{"compound": "Zr-doped Σ9 (221)[1-10] symmetric tilt grain boundary in bcc Mo", "system": "substitutional at the most open Mo site, one solute per 0.89 nm²", "method": "r²SCAN", "remark": "this method missed its lab check", "ΔE_seg (bulk Mo substitutional reference, negative = exothermic segregation) [eV]": -1.49}